r2SCAN+U+rVV10 shifted to the HSE06 gap run on Br6LiTl2V (space group P-1, #2) finished: static index of refraction (electronic only) = 2.07, electronic dielectric constant = 4.30, index of refraction at 589 nm = 2.16, Δn(λ → ∞) = 0.073, Δn at 589 nm = 0.094, absorption threshold for vertical transitions at α = 1 μm⁻¹ = 2.80 eV
r2SCAN+rVV10 run on C2H5N4O3PZn (space group C2/c, #15) finished: me* (20° from a*) = 3.2 m_0, electron m* (∥ b) = 5.9 m_0, electron effective mass in a direction tilted 20 degrees from the c axis = 36 m_0